Calculated properties

compound & symmetry & system & method & remark & bond distance r_Co–Al (bond with the largest elongation, ε$_{tensile}$ = 15%) [Å] & bond distance r_Co–Al (bond with the largest elongation, ε$_{tensile}$ = 18%) [Å] & bond distance r_Co–Al (bond with the largest elongation, ε$_{tensile}$ = 21%) [Å] & bond distance r_Co–Al (bond with the largest elongation, ε$_{tensile}$ = 24%) [Å] & bond distance r_Co–Al (bond with the largest elongation, ε$_{tensile}$ = 27%) [Å] & bond distance r_Co–Al (bond with the largest elongation, ε$_{tensile}$ = 30%) [Å] \\
\hline
AlCo & Pm-3m & strained along the (111) plane normal, no lateral cell relaxation & DFT (r2SCAN) & run without spin, though a magnetic state lies lower at the highest stress & 2.808 & 2.882 & 2.955 & 3.028 & 3.101 & 3.175 \\